Formula, Space group, Case, Method, Remark, Result
the reaction Al(CH3)2BrCl* → Al(CH3)BrCl* + CH3* on Al-terminated γ-TiAl(110), -, -, harmonic transition-state theory on rev-vdW-DF2, "this method missed its lab check on barriers; a lower path, on which other bonds change too, may exist", "log10 of the forward rate coefficient in s⁻¹ at 200 °C 1.1; log10 of the forward rate coefficient in s⁻¹ at 300 °C 3.2; log10 of the forward rate coefficient in s⁻¹ at 400 °C 4.6; log10(k_rev/s⁻¹) at 300 °C, per site at unit coverages 0.9"
AsH2⁺ formation via neutral loss of NH2 from AsH2(NH2)⁺ in the gas phase, -, -, ωB97M-V//ωB97X-D3(BJ), not checked against measurements, dissociation energy at 0 K 3.34 eV
"amorphous mixed oxide of indium, gallium and zinc in the atomic proportions 2:1:2", -, "O atom (bonded to 3 In and 1 Ga at 2.14 to 2.28 Å), defect-free quenched configuration #4", LAK on r2SCAN geometries, such values missed their lab check; a learned potential made the glass, ¹⁷O quadrupole coupling constant (C_Q) 2.82 MHz
"amorphous mixed oxide of indium, gallium and zinc in the atomic proportions 2:1:1", -, "O atom (bonded to 3 In and 1 Zn; 3.16 Å from the defect) at an O vacancy holding one H (charge +1; as H on metal; the missing O was bonded to 1 In and 2 Ga; nearest metals Ga at 1.8 Å, In at 2.0 Å, Ga at 2.7 Å, Zn at 3.2 Å and In at 3.3 Å)", HSE06 on r2SCAN geometries, such values missed their lab check; a learned potential made the glass, ¹⁷O quadrupole coupling constant (C_Q) 2.66 MHz
an isolated pair of neutral Te and W atoms, -, "lowest electronic state found, relative to the separate atoms", scalar-relativistic MP2, "not checked against measurements; lacks spin-orbit coupling, which matters here", two-body interaction energy at 1.1 Å separation 193.1 eV; two-body interaction energy at 1.2 Å separation 125.9 eV; two-body interaction energy at 1.3 Å separation 82.81 eV; two-body interaction energy at 1.4 Å separation 55.17 eV; two-body interaction energy at 1.5 Å separation 35.73 eV; two-body interaction energy at 1.6 Å separation 21.76 eV
gas-phase reaction AlBr3 + HF → AlFBr2 + HBr, -, -, PBE0-D3(BJ), -, transition-state imaginary wavenumber (magnitude) 562 cm⁻¹; TS F-H bond distance (cleaving bond) 1.299 Å; TS Al-Br bond distance (cleaving bond) 2.500 Å; Br-H distance of the forming bond at the TS 1.605 Å; Al-F distance of the forming bond at the TS 1.763 Å
IGZO, "P2/m, no. 10", "complex formed by a Zn-on-Ga antisite defect and a missing O atom (Zn_Ga–V_O), Ga and Zn ordered in rows, charge -1, on the O site with 2 Ga at 1.88 to 2.15 Å and 2 Zn at 1.97 Å, atom: O with 1 Ga at 1.86 Å and 3 Zn at 1.95 to 2.20 Å, 2.1 Å from the defect", PBEsol ΔSCF on r2SCAN geometries, such values missed their lab check, O 1s BE shift referenced to the same crystallographic site in the pristine host -0.85 eV; O 1s core-level binding energy shift relative to the average over O sites in the perfect crystal -0.59 eV
a-InGaZnO (In:Ga:Zn = 2:2:1) with one O atom replaced by N, -, "O site, originally CN = 3 with r(O–In) = 2.04, 2.06, 2.07 Å", r2SCAN meta-GGA, "a learned potential made the glass; not checked against measurements, and a related check on crystals missed; the RPA puts such levels lower in energy; one site in one model", (+/−) level's depth below the conduction band minimum 0.94 eV
"(2,4-dimethylpentadienyl)(ethylcyclopentadienyl)ruthenium adsorbed on bare Ru(0001)", -, "molecular adsorption, coverage 0.99 nm⁻²", r2SCAN+rVV10, "this method missed its lab check; partly dissociated, with a bond stretched by over 18%", adsorption energy (negative if bound) -2.80 eV
"monoclinic (P21/c) Hf0.5Zr0.5O2 with La on 3.12% of the cation sites, Ga on 3.12% of the cation sites and compensating vacancies on 1.56% of the O sites", -, "stress-free, one quasi-random Hf15Zr15LaGaO63 cell", HSE06 on r2SCAN+rVV10 geometries, not checked against measurements, theoretical band gap (counting any defect levels) 5.00 eV
the reaction CH3CH2OH* → CH3CH2O* + H* on Mo(110), -, -, harmonic transition-state theory on optB88-vdW//rev-vdW-DF2, the same calculation in rev-vdW-DF2 missed its lab check on barriers, "log10 of the forward rate coefficient in s⁻¹ at 200 °C 11.7; log10 of the forward rate coefficient in s⁻¹ at 300 °C 12.0; log10 of the forward rate coefficient in s⁻¹ at 400 °C 12.1; log10(k_rev/s⁻¹) at 300 °C, per site at unit coverages -2.8; log10 of the probability of reaction per surface impingement from the gas at 300 °C 0.0"
Al7InN8, "Cm, no. 8", "C dopant on a N site (C_N), chemically ordered alloy, host site 2a with 4-fold Al coordination, d_avg = 1.92 Å, μ_C = 0 eV and μ_N = -0.2 eV vs. the elements", r2SCAN with HSE06 band edges, an unsure finite-size correction; not checked against measurements, defect formation energy at the valence band maximum (q = +4) 3.32 eV